Calculated properties

r2SCAN meta-GGA run on monoclinic Ca₂GaAl₂ [C2/m, No. 12], (010) surface, 8.9 Å thick finished: density of states N(E) averaged over approximately EF ± 0.2 eV = 0.560 states/eV per atom
r2SCAN meta-GGA run on tetragonal Mo₅Al₃ [I4/mcm, No. 140], (001) surface, 8.8 Å thick finished: density of states N(E) averaged over approximately EF ± 0.2 eV = 0.637 states/eV per atom
r2SCAN meta-GGA run on hexagonal ZrCoGa [P-62m, No. 189], (10-10) surface, 13.9 Å thick finished: density of states N(E) averaged over approximately EF ± 0.2 eV = 0.747 states/eV per atom
r2SCAN meta-GGA run on rhombohedral Ag₂CuAl₂ [R3m, No. 160] finished: density of states N(E) averaged over approximately EF ± 0.2 eV = 0.221 states/eV per atom
HSE06 hybrid DFT run on hexagonal Sc₃FeIn₃Ge₂ [P-62m, No. 189], (10-10) surface, 12.2 Å thick finished: density of states N(E) averaged over approximately EF ± 0.2 eV = 0.342 states/eV per atom
mBEEF run on tetragonal Mg₂NiAg [P4/mmm, No. 123], (110) surface, 15.2 Å thick finished: density of states N(E) averaged over approximately EF ± 0.2 eV = 0.491 states/eV per atom
r2SCAN meta-GGA run on hexagonal Pd₃In [P6₃/mmc, No. 194], (10-10) surface, 9.8 Å thick (remark: doubtful) finished: density of states N(E) averaged over approximately EF ± 0.2 eV = 0.619 states/eV per atom
optPBE-vdW run on Ba4Au3 [P-1] finished: density of states N(E) averaged over approximately EF ± 0.2 eV = 0.667 states/eV per atom
OFR2 run on tetragonal YZnSn₂ [P4/nmm, No. 129] finished: density of states N(E) averaged over approximately EF ± 0.2 eV = 0.403 states/eV per atom
r2SCAN+SOC run on Mg3Hf2TaN6 [C2/m], (100) surface, 19.9 Å film finished: density of states N(E) averaged over approximately EF ± 0.2 eV = 0.160 states/eV per atom
BLYP run on MnFe2Ni3 [Amm2], (110) surface, 4.9 Å film finished: density of states N(E) averaged over approximately EF ± 0.2 eV = 1.124 states/eV per atom, DOS spin polarization near EF = -55.34 %, largest on-site spin moment = 3.740 μ_B
DFT (PBEsol) run on cubic RhZn [Pm-3m, No. 221], (110) surface, 6.3 Å thick finished: density of states N(E) averaged over approximately EF ± 0.2 eV = 1.022 states/eV per atom
r2SCAN meta-GGA run on V2MoPd, (110) film, about 11 Å thick, with Ni for the outermost Pd finished: density of states N(E) averaged over approximately EF ± 0.2 eV = 1.055 states/eV per atom
MS-B86bl run on tetragonal Zr₄AuAg [P4/mmm, No. 123] finished: density of states N(E) averaged over approximately EF ± 0.2 eV = 0.498 states/eV per atom
rVV10 run on tetragonal U₂Ir₂Sn [P4/mbm, No. 127], (100) surface, 7.6 Å thick finished: density of states N(E) averaged over approximately EF ± 0.2 eV = 2.017 states/eV per atom, DOS spin polarization near EF = 63.15 %, largest on-site spin moment = 2.047 μ_B
r2SCAN meta-GGA run on hexagonal ScAl₂ [P6/mmm, No. 191], (11-20) surface, 8.9 Å thick finished: density of states N(E) averaged over approximately EF ± 0.2 eV = 0.537 states/eV per atom
r2SCAN+SOC run on orthorhombic Ti₃Pt₂PdZn₂Al [Amm2, No. 38] finished: density of states N(E) averaged over approximately EF ± 0.2 eV = 0.590 states/eV per atom
HSE06 hybrid DFT run on RhAu3Cu4 [C2/m], (100) surface, 10.0 Å film finished: density of states N(E) averaged over approximately EF ± 0.2 eV = 0.212 states/eV per atom
r2SCAN+D3(BJ)-ATM run on Pt3Pd [P63/mmc] finished: density of states N(E) averaged over approximately EF ± 0.2 eV = 1.733 states/eV per atom
DFT (PBEsol) run on trigonal Zn₂InSb₂ [P-3m1, No. 164], (11-20) surface, 6.5 Å thick finished: density of states N(E) averaged over approximately EF ± 0.2 eV = 0.374 states/eV per atom
r2SCAN meta-GGA run on tetragonal TaNbWMo [P4mm, No. 99], (110) surface, 9.0 Å thick finished: density of states N(E) averaged over approximately EF ± 0.2 eV = 0.850 states/eV per atom
DFT (PBEsol) run on orthorhombic Fe₂CoNi₃ [Cmmm, No. 65] finished: density of states N(E) averaged over approximately EF ± 0.2 eV = 0.738 states/eV per atom, DOS spin polarization near EF = -55.94 %, largest on-site spin moment = 2.684 μ_B
r2SCAN meta-GGA run on tetragonal ScMnGe [P4/nmm, No. 129], (001) surface, 20.2 Å thick finished: density of states N(E) averaged over approximately EF ± 0.2 eV = 0.414 states/eV per atom, DOS spin polarization near EF = -55.39 %, largest on-site spin moment = 3.903 μ_B
HSE06 hybrid DFT run on tetragonal RhIn₄ [P4/mmm, No. 123] finished: density of states N(E) averaged over approximately EF ± 0.2 eV = 0.448 states/eV per atom